{"formula": "rhombohedral MgLa2MoO6", "sg": "R-3", "case": "neutral missing O atom (v_O), periodic cell with 30 atoms", "xc": "r²SCAN+D3(BJ)-ATM", "net spin moment of the cell [μB]": 8, "largest spin moment on one atom [μB]": 1.798}
{"formula": "monoclinic Sr2CoReO6", "sg": "P2_1/c", "case": "neutral missing O atom (v_O) (site 2 of 3), periodic cell with 40 atoms", "xc": "DFT (r2SCAN)", "remark": "not the ground state; doubtful", "net spin moment of the cell [μB]": 8, "largest spin moment on one atom [μB]": 2.540}
{"formula": "tetragonal BaAg2CuF8", "sg": "I-4", "case": "neutral missing Ag atom (v_Ag) (4-fold site), periodic cell with 24 atoms", "xc": "HSE12s", "net spin moment of the cell [μB]": 1, "largest spin moment on one atom [μB]": 0.653}
{"formula": "trigonal Cr2NbMoN4", "sg": "P3m1", "case": "neutral missing Cr atom (v_Cr) (site 2 of 2), periodic cell with 32 atoms", "xc": "hybrid DFT (HSE06)", "remark": "doubtful: the cells may be in different spin or electronic states, so their differences needn't come from the stated change", "net spin moment of the cell [μB]": 6.212}
{"formula": "rhombohedral Zr2IrCo3", "sg": "R-3m", "case": "substitutional Cu impurity at the Ir site (Cu_Ir), 1/4 substitution", "xc": "DFT (r2SCAN)", "remark": "doubtful: two programs disagree under PBEsol", "net spin moment of the cell [μB]": 14.68}
{"formula": "monoclinic ordered Cd0.125Zn0.875S", "sg": "Pm", "case": "substitutional As impurity at the S site (As_S) (site 6 of 8), 1/16 substitution", "xc": "hybrid DFT (HSE06)", "remark": "doubtful: the k-mesh, or the interpolation on it, may be too coarse", "net spin moment of the cell [μB]": 1, "largest spin moment on one atom [μB]": 0.307}
{"formula": "ε-InSe", "sg": "P-6m2", "case": "substitutional P impurity at the Se site (P_Se) (site 1 of 2), 1/16 substitution", "xc": "PBEsol+D3", "remark": "doubtful: the moment doesn't fit the electron count, so bands are partly filled on this k-mesh", "net spin moment of the cell [μB]": 0.555, "largest spin moment on one atom [μB]": 0.109}
{"formula": "orthorhombic In4P2AsSb", "sg": "Pmm2", "case": "substitutional O impurity at the P site (O_P) (site 3 of 3), 1/8 substitution", "xc": "r²SCAN+D3(BJ)-ATM", "remark": "doubtful: the moment doesn't fit the electron count, so bands are partly filled on this k-mesh", "net spin moment of the cell [μB]": 0.556, "largest spin moment on one atom [μB]": 0.025}
{"formula": "tetragonal Fe2CoPt9", "sg": "P4/mmm", "case": "neutral missing Co atom (v_Co), periodic cell with 48 atoms", "xc": "BEEF-vdW", "remark": "not the ground state; doubtful", "net spin moment of the cell [μB]": 43.36}
{"formula": "trigonal Hf3Zr2SSe9", "sg": "P3m1", "case": "neutral missing Se atom (v_Se) (site 7 of 9), periodic cell with 45 atoms", "xc": "r²SCAN+D3(BJ)", "remark": "doubtful", "net spin moment of the cell [μB]": 0.009, "largest spin moment on one atom [μB]": 0.017}
{"formula": "tetragonal BaCaCuBiO5", "sg": "P4mm", "case": "substitutional Cl impurity at the O site (Cl_O) (4-fold site), 1/20 substitution", "xc": "DFT (r2SCAN)", "remark": "doubtful", "net spin moment of the cell [μB]": 1.298}
{"formula": "rhombohedral CsNbCl6", "sg": "R-3m", "case": "substitutional Hf impurity at the Nb site (Hf_Nb), 1/4 substitution", "xc": "SCAN+rVV10", "net spin moment of the cell [μB]": 0.998, "largest spin moment on one atom [μB]": 0.098}
{"formula": "orthorhombic Zn2TiO4", "sg": "Imma", "case": "neutral missing Zn atom (v_Zn) (4-fold site), periodic cell with 28 atoms", "xc": "vdW-DF-C09", "remark": "doubtful: the moment doesn't fit the electron count, so bands are partly filled on this k-mesh", "net spin moment of the cell [μB]": 1.243, "largest spin moment on one atom [μB]": 0.127}
{"formula": "hexagonal CaNi3Cu2", "sg": "P6/mmm", "case": "substitutional Co impurity at the Ni site (Co_Ni), 1/18 substitution", "xc": "DFT (r2SCAN)", "remark": "doubtful", "net spin moment of the cell [μB]": 5.491}
{"formula": "Rb2N3I", "sg": "P4/mbm", "case": "Se substituting for I, 1 in 8", "xc": "DFT (r2SCAN)", "net spin moment of the cell [μB]": 1, "largest spin moment on one atom [μB]": 0.841}
{"formula": "Pb7S3SeTe3", "sg": "Cm", "case": "neutral Pb-on-S antisite (site 3 of 3), 42-atom cell", "xc": "r²SCAN+rVV10", "net spin moment of the cell [μB]": 2, "largest spin moment on one atom [μB]": 0.489}
{"formula": "orthorhombic Mg2ZnO3", "sg": "Cmmm", "case": "substitutional Au impurity at the Mg site (Au_Mg) (site 1 of 3), 1/16 substitution", "xc": "r²SCAN+rVV10", "net spin moment of the cell [μB]": 1, "largest spin moment on one atom [μB]": 0.526}
{"formula": "tetragonal RuCoCu2Al4", "sg": "P4mm", "xc": "DFT (r2SCAN)", "net spin moment of the cell [μB]": 1.681, "largest spin moment on one atom [μB]": 0.688}
{"formula": "Mg3Cd3Se5Te", "sg": "P3m1", "case": "As substituting for Se (site 5 of 5), 1 in 20", "xc": "DFT-PBEsol", "remark": "doubtful: the moment doesn't fit the electron count, so bands are partly filled on this k-mesh", "net spin moment of the cell [μB]": 0.556, "largest spin moment on one atom [μB]": 0.208}
{"formula": "monoclinic Ca2NiWO6", "sg": "P2_1/c", "case": "substitutional N impurity at the O site (N_O) (site 3 of 3), 1/24 substitution", "xc": "DFT (r2SCAN)", "net spin moment of the cell [μB]": 7, "largest spin moment on one atom [μB]": 1.672}
{"formula": "tetragonal ordered Sn0.1Si0.9", "sg": "I-4", "case": "neutral missing Sn atom (v_Sn), periodic cell with 40 atoms", "xc": "DFT (LDA)", "remark": "doubtful: the moment doesn't fit the electron count, so bands are partly filled on this k-mesh", "net spin moment of the cell [μB]": 0.759, "largest spin moment on one atom [μB]": 0.044}
{"formula": "LiFeSiO4", "sg": "Pc", "case": "Ni substituting for Li, 1 in 4", "xc": "DFT (r2SCAN)", "net spin moment of the cell [μB]": 21, "largest spin moment on one atom [μB]": 3.884}
{"formula": "Mg2ZnSSe2", "sg": "Cmc21", "case": "Cu substituting for Zn, 1 in 8", "xc": "DFT (r2SCAN)", "net spin moment of the cell [μB]": 1, "largest spin moment on one atom [μB]": 0.429}
{"formula": "rhombohedral Ta3MoVSe10", "sg": "R3m", "case": "neutral missing Se atom (Va_Se) (site 2 of 10), periodic cell with 45 atoms", "xc": "HSEsol", "net spin moment of the cell [μB]": 6.199, "largest spin moment on one atom [μB]": 1.859}